| crystal | system | theory | lowest Wiberg bond order from Zn to the ligand's ring N | highest Wiberg bond order from Zn to the ligand's ring N | lowest Wiberg index between zinc and an aqua ligand | WBI_max(Zn–OH₂) |
|---|---|---|---|---|---|---|
| aqueous-phase [Zn(C2H2N3)(C2H3N3)(H2O)4]+ | octahedral, singlet, ligand bound by 2 ring N, protonated at ring N; ligand, in any protonation state: 1,2,4-triazole | ωB97M-V/SMD//B3LYP-D4 with no outer waters | 0.14 | 0.18 | 0.09 | 0.10 |